First-principles data

formula; symmetry; system; method; remark; substitution energy E_sub [eV]
Co2HfSi2; I4/mmm; substitutional titanium on the hafnium site, 1 in 5; r²SCAN+rVV10+SOC; doubtful: it includes the strain energy of another functional's geometry; 0.8
SrMg3Cu8; P3m1; Mn substituting for Mg (next to 12 Cu and 4 Mg), 1 in 9; r²SCAN+rVV10; -; 0.4
ZrIrIn5; P4/mmm; substitutional yttrium on the zirconium site, 1 in 4; GGA-PBEsol; -; -1.1
Mg2Ga; P-62m; substitutional calcium on the magnesium site (13-fold site), 1 in 18; HSE; -; -0.6
Ba2OsBiO6; R-3; substitutional sulfur on the oxygen site, 1 in 18; HSE; "not the ground state; doubtful: two programs disagree under PBEsol"; 2.4
NbTi2Si2C5; P3m1; substitutional gallium on the silicon site (site 1 of 2), 1 in 8; GGA-PBEsol; -; 1.0
La2Pt5Zn5; Pmmm; substitutional cobalt on the platinum site (next to 6 Zn), 1 in 10; GGA-PBEsol; -; 1.7
Sc8P3S4; C2/m; substitutional selenium on the phosphorus site (site 2 of 2), 1 in 6; r²SCAN; -; -0.1
MnSe; I-4m2; Al substituting for Mn, 1 in 16; AM05; doubtful: it includes the strain energy of another functional's geometry; -0.3
K2AuMnBr6; P-1; substitutional lead on the potassium site, 1 in 6; HSE; -; 1.2
TiRuP; P31m; substitutional arsenic on the phosphorus site (next to 6 Ru and 3 Ti), 1 in 9; HSE; -; 1.0
Sc5Te3; P-31m; substitutional indium on the scandium site (5-fold site), 1 in 30; HSE; -; 1.0
ScCd3InO6; R3m; substitutional lead on the indium site, 1 in 4; SevenNet-l3i5+D3(BJ) (machine-learned potential); -; 1.6
InGa2AlP4; I-4; substitutional selenium on the phosphorus site, 1 in 16; PET-OMat-S (machine-learned potential); -; -0.1
BaNCOI; Pnma; substitutional silicon on the carbon site, 1 in 8; HSE; -; 0.9
orthorhombic AgCNS; -; substitutional molybdenum on the silver site, 1 in 8; AM05; doubtful: it includes the strain energy of another functional's geometry; 2.7
Mo2Se3Te; P3m1; In substituting for Mo (next to 3 Se and 3 Te), 1 in 8; LDA; doubtful: it includes the strain energy of another functional's geometry; 3.5
wurtzite-stannite Ag2ZnGeS4; -; substitutional mercury on the zinc site, 1 in 4; GGA-PBEsol; -; 1.2
Pb2CdS3; Imm2; substitutional selenium on the sulfur site (4-fold site), 1 in 15; MACE-MPA-0 (machine-learned potential); -; 0.0
Ta4W3; R-3m; substitutional scandium on the tantalum site (next to 5 Ta and 3 W), 1 in 16; r²SCAN; -; 1.0
InBiTe2; R3m; substitutional mercury on the indium site, 1 in 7; GGA-PBEsol; -; 0.3
ZrVGe; I4/mmm; Hf substituting for V, 1 in 10; MACE-MPA-0 (machine-learned potential); -; -0.1
γ′-Ni3Al; Pm-3m; Au substituting for Al, 1 in 8; PET-OMat-S (machine-learned potential); -; 2.4
MnV2O4; I41/amd; Pb substituting for V, 1 in 8; r²SCAN-L; "not the ground state; doubtful: it includes the strain energy of another functional's geometry"; 3.8
SnGeSi4; Pm; substitutional boron on the silicon site (site 4 of 8), 1 in 16; HSE; doubtful: it includes the strain energy of another functional's geometry; 1.0
Ruddlesden–Popper Sr3Ti2O7; I4/mmm; substitutional hydrogen on the oxygen site (site 2 of 3), 1 in 14; r²SCAN-L; doubtful: it includes the strain energy of another functional's geometry; 4.6
Zn2Sn2As3Sb; C2; substitutional mercury on the zinc site, 1 in 8; HSE; doubtful: it includes the strain energy of another functional's geometry; 0.8
Ta2Ru3Pd3; Pmmm; substitutional silver on the palladium site (next to 2 Pd, 6 Ru and 4 Ta), 1 in 12; HSE; -; 1.6
UReB4; Cmmm; Nb substituting for U, 1 in 4; r²SCAN+SOC; doubtful: it includes the strain energy of another functional's geometry; 1.8
hafnium triselenide (HfSe3); P21/m; substitutional cadmium on the selenium site (site 2 of 3), 1 in 24; r²SCAN+D3(BJ); -; 0.1
titanium(IV) sulfide (TiS2); I41/amd; substitutional palladium on the titanium site, 1 in 8; WC; doubtful: it includes the strain energy of another functional's geometry; 3.9
Sn2PtS2Se4; P3m1; substitutional bismuth on the sulfur site (next to 3 Pt), 1 in 8; r²SCAN+rVV10; -; 0.6